DFT results

GW (G₀W₀@HSE06) gives monoclinic Ba₄Zn₂PNAs₂ (space group Pm) (-1.5% equibiaxial strain in (001)) (remark: doubtful: the step to a band edge, which was taken from another method's bands, may not hold here) a computed band-gap energy of 1.18 eV.
HISS+SOC predicts that orthorhombic La-Zn-Ga compound LaZnGa (space group Ima2) has a DOS within ~0.2 eV of EF of 0.286 states/eV per atom.
PBEsol predicts that Sc2S (space group P63mc) (at 2 GPa) has a DOS within ~0.2 eV of EF of 0.842 states/eV per atom.
MACE-MPA-0 (machine-learned potential) gives SnSiGe2 (space group Pmm2) an E_form of 0.08 eV/atom.